First-principles data

compound  space group  functional  remark  formation energy [eV per atom]
trigonal ZnPb₃S₃Se  P3m1, trigonal  LDA+SOC  doubtful: it includes the strain energy of another functional's geometry  -0.37
rhombohedral In₇As₂Sb₅  R3m, rhombohedral  r2SCAN  -  -0.26
tetragonal GaAg₂BS₄  I4̄, tetragonal  PBEsol  -  -0.42
HfSn2PtS8  C2/m  SevenNet-0 (machine-learned potential)  -  -0.63
monoclinic Sn₈In₂CaSr  C2/m, monoclinic  vdW-DF2  doubtful: it includes the strain energy of another functional's geometry  -0.05
tetragonal V₂YGe₂  I4/mmm, tetragonal  PET-OMat-S (machine-learned potential)  -  -0.55
rhombohedral Ni₃Ba  R3̄m, rhombohedral  r²SCAN+rVV10  -  0.04
tetragonal Hg₂CdMgSe₄  I4̄2m, tetragonal  LDA  -  -0.55